{"compound": "FeMnZr", "space_group": "Imma", "method": "r2SCAN meta-GGA", "max. atomic moment [μ_B]": 2.85, "saturation magnetic polarisation J_s [T]": 0.92, "Fermi-level spin polarization magnitude [%]": 20, "energy advantage of parallel spin alignment over the best alternative arrangement [meV per magnetic atom]": 32}
{"compound": "MgTiMo(PO4)3", "space_group": "R3c", "method": "r²SCAN+U+rVV10", "remark": "the magnetic order is undecided", "max. atomic moment [μ_B]": 1.65, "saturation magnetic polarisation J_s [T]": 0.16, "energy advantage of parallel spin alignment over the best alternative arrangement [meV per magnetic atom]": 0.0}
{"compound": "ReCu2O5", "space_group": "C2/m", "method": "r2SCAN meta-GGA", "remark": "the magnetic order is undecided", "max. atomic moment [μ_B]": 0.46, "saturation magnetic polarisation J_s [T]": 0.11, "Fermi-level spin polarization magnitude [%]": 100, "energy advantage of parallel spin alignment over the best alternative arrangement [meV per magnetic atom]": 1}
{"compound": "Ga11Bi12AgO48", "space_group": "Cmmm", "method": "HSE06 hybrid DFT", "remark": "the magnetic order is undecided", "max. atomic moment [μ_B]": 0.86, "saturation magnetic polarisation J_s [T]": 0.03}